Calculated properties

formula, space group, functional, result
Sc3FeAg2, "Cmmm, no. 65", DFT-PBEsol, E_form -0.2 eV/atom
Pb7S5SeTe, "Cm, no. 8", GW (G₀W₀@PBEsol), theoretical widest DOS gap near the Fermi level E_F 0.701 eV; theoretical energy gap between occupied and unoccupied states 0.701 eV